We ran HSEsol on Bi2Cl (Pnma, orthorhombic) and found that its E_form is -0.40 eV atom⁻¹.
We ran r2SCAN+rVV10 on CuSe2Br6 (P-1, triclinic) and found that its calculated E_gap is 0.45 eV.
When KLaTe2 (Fd-3m, cubic) is calculated with DFT (PBE), the calculated minimum direct band gap is 1.58 eV.
When Ca6OsGa2 (Immm, orthorhombic) is calculated with r2SCAN meta-GGA, the V/N is 28.9 Å³ per atom.
When CaNiF6 (P42/m, tetragonal) (NSP calculation) is calculated with r2SCAN meta-GGA, the E_form is -2.67 eV atom⁻¹.
We ran r2SCAN meta-GGA on ordered HgBr0.5Cl0.5 (I4mm, tetragonal) and found that its r2SCAN high-frequency relative permittivity is 5.32.
We ran optB86b-vdW on HSi2O3Cl (P3, trigonal) and found that its E_form is -2.07 eV atom⁻¹.
We ran r2SCAN+rVV10 on Rb2Be2O3 (Pnma, orthorhombic) and found that its net magnetization is 0.00 μB/atom.
When CsAgCd3Te4 (Cm, monoclinic) (NSP calculation) is calculated with r2SCAN+rVV10, the calculated density is 5.67 g/cm^3 and the cohesive energy of the solid is 2.57 eV atom⁻¹.
When Ta2RhIrSn2 (Pmma, orthorhombic) is calculated with r2SCAN meta-GGA, the V/N is 17.2 Å³ per atom.
When europium orthosilicate (Eu2SiO4) (Ama2, orthorhombic) is calculated with r2SCAN meta-GGA, the calculated density is 6.47 g/cm^3 and the cohesive energy of the solid is 6.10 eV atom⁻¹. Experimentally, Eu2SiO4 (monoclinic, P21/c) has a density of 6.67 g/cm³ (single crystal, 293 K).
We ran r2SCAN+rVV10 on Pb2PdF6 (Cmce, orthorhombic) and found that its rigidity modulus is 19 GPa and its elastic modulus (E) is 52 GPa.